Simulation summary

r2SCAN+rVV10 gives Br$_{6}$GaTa in C2/m a minimum tantalum–bromine bond distance d$_{min}$ of 2.51 Å and a minimum gallium–bromine bond distance d$_{min}$ of 2.89 Å.

HSE06 hybrid DFT predicts that AlCu$_{4}$In$_{3}$Se$_{8}$(001) surface in P1 (Cu termination above Se, from the bulk band edges) has an ionization potential of 5.68 eV.

HSE06 hybrid DFT predicts that a random alloy of Al0.633Sc0.367N in P63mc has a theoretical SOC-corrected band gap of 4.55 eV.

r2SCAN+rVV10 with HSE06 band edges predicts that the point defect Ga$_{\mathrm{i}}$ in luzonite-type As$_{4}$Ga$_{3}$In (remark: further charges may be stable) has a number of unpaired electrons in the +2 charge state of 1 and a number of unpaired electrons in the +1 charge state of 0.00.